DFT results

B1WC run on HgPb₃S₂Te₂ (P3m1) finished: calculated smallest direct gap = 1.520 eV
HSEsol run on Au₂InSb (R3̄m) (remark: without LO-TO splitting) finished: highest zone-center phonon = 125 cm-1